{"compound": "monoclinic CdMn2ZnTe4", "space_group": "Cm, #8", "system": "+2% biaxial strain parallel to (001), zero out-of-plane strain", "method": "DFT (PBEsol)", "net magnetization [Bohr magnetons per atom]": 1.2}
{"compound": "trigonal tellurium", "system": "+1% (0001) biaxial strain", "method": "WC", "theoretical energy band gap [eV]": 0.2, "experimental value": "unstrained Te (hexagonal, P3121): band gap 0.33 eV"}